Computed values

Crystal; Space group; System; Functional; Remark; Result
H-loss step SiH3Cl* → SiH2Cl* + H* on the ScSi(010) slab (Sc/Si-terminated, bulk cell edges c < a < b); -; -; rev-vdW-DF2; not checked against measurements; energy change of the surface reaction, each species adsorbed on its own -0.59 eV
diamond-cubic germanium; -; hydrogen–silicon complex (H_i–Si_Ge), in its lowest form at each charge; HSE06 hybrid DFT; -; "lowest principal value of the elastic dipole tensor for q = -1, EF = E_VBM (positive = expansive) -0.7 eV; P2 (principal elastic dipole components ordered P1 ≤ P2 ≤ P3, positive = expansive), q = -1, EF = E_VBM 0.5 eV; P_max(q = -1, EF = E_VBM), largest eigenvalue of the elastic dipole tensor (positive = expansion) 0.5 eV"
gaseous CrS; -; name: chromium monosulfide; binary-encounter-Bethe (BEB) theory on G0W0 levels//ωB97X-D3(BJ); "not checked against measurements; spin-contaminated"; "total electron-impact ionization cross section Q_ion(50 eV) 9.17 Å²; total electron-impact ionization cross section Q_ion(70 eV) 9.31 Å²; total electron-impact ionization cross section Q_ion(100 eV) 8.89 Å²; total electron-impact ionization cross section Q_ion(200 eV) 7.05 Å²; total electron-impact ionization cross section Q_ion(500 eV) 4.21 Å²; total electron-impact ionization cross section Q_ion(1000 eV) 2.58 Å²"
monoclinic zirconia; P21/c; zirconium-site lithium, charge -2, spin 1/2, about C1 symmetry, nucleus: Zr with 7 O at 2.05 to 2.25 Å, 2.23 Å from the atom with the most spin; PBEsol on HSE06 geometries; "this charge is never the stable one; the isotropic part is numerically unsure by about 3 MHz; the isotropic part lacks core polarization"; a_iso(⁹¹Zr) 8.82 MHz
the first transition state in the aqueous cleavage of the Sn-N bond of Sn(OH)3-NHSn(OH)3 (a cluster model of the oxidised surface of a nitride of Sn) by H2O2 (keeping its O-O bond); -; "3 further explicit waters, etchant at 1 mol/L, a path on which the metal first binds the new group; at this point: Sn-O forms and H transfer"; ωB97M-V/SMD//B3LYP-D4; -; "WBI(Sn–N_leaving) 0.57; intrinsic atomic orbital partial charge on the central tin atom 1.94 e; partial charge on the leaving nitrogen from intrinsic atomic orbital analysis -0.94 e; bond order (Wiberg) of the nascent Sn–O bond 0.08"
ordered Hf0.5Zr0.5O2; Pc; vacancy–silicon complex (Vac_O–Si_Hf), on the O site with 2 Hf + 1 Zr neighbours at a mean 2.11 Å, net spin 1 μB at charge +1 and 0 μB at charge 0, in a metastable form at charge +1; HISS; "it has rearranged away from the named sites; one charge is never the lowest (negative U); such values missed their lab check"; luminescence band width at 0 K for capture of an electron by the defect with charge +1 0.57 eV
substitutional Bi on the Mo site in amorphous MoN; -; mean over sites; RPBE on r2SCAN geometries; "not checked against measurements; a learned potential made the glass"; E_f of the substitutional defect relative to bulk Bi and bulk Mo 4.12 eV
CH3 adsorbed on Ru(0001) precovered with 2.9 PF3 per nm²; -; 1.02 nm² cell; RPBE//rev-vdW-DF2; the same calculation in rev-vdW-DF2 missed its lab check on clean surfaces; "chemisorption or physisorption energy (negative if bound) -1.72 eV; adsorption energy difference from the bare surface (positive if weaker) 0.06 eV"